* YHf5In8 in Cm, middle pair: r2SCAN (remark: doubtful: the result may have an error that comes from the set-up or the analysis) defect–defect interaction energy (negative if attractive) -0.173 eV
* Sn2Zn2Cu4CSe7 in Cm, intermediate defect pair: PET-OMAD-S (machine-learned potential) defect–defect interaction energy (negative if attractive) 0.149 eV
* Mo5VTa6C2N6 in P4mm, intermediate defect pair: HISS (remark: doubtful: it includes the strain energy of another functional's geometry) defect–defect interaction energy (negative if attractive) -0.076 eV
* CaSr7Sb2As2 in Immm, closely spaced dopants: PET-OMAD-S (machine-learned potential) defect–defect interaction energy (negative if attractive) -0.014 eV